We ran r²SCAN on Nb<sub>3</sub>Be<sub>2</sub>B<sub>4</sub> (space group C2/m) and found that its density is 6.44 g/cm³, its energy above competing phases is -8 meV/atom, its cohesive energy is 6.48 eV/atom and its states at Fermi level is 0.18 per eV per atom.
When TcGaGe (space group I4/mmm) is calculated with r²SCAN, the shear modulus is 78 GPa and the Young's modulus is 198 GPa.
As measured, YMn2O5 (Pbam) has an optical gap of 1.21 eV. When mullite-type YMn₂O₅ is calculated with HSE, the theoretical least direct gap is 3.22 eV, the density is 5.34 g/cm³ and the energy above competing phases is -54 meV/atom.
We ran r²SCAN on ZrPdSb (210) (space group Pnma) and found that its surface energy is 1.02 J/m².